PBE predicts that the RuVO4 (010) surface [Cmmm] (t_film = 6.7 Å) has a surface energy of 0.44 J/m2.

PBEsol gives the Ni2FeMn (110) surface [P4/mmm] (t_film = 3.7 Å) a work function of 4.26 eV.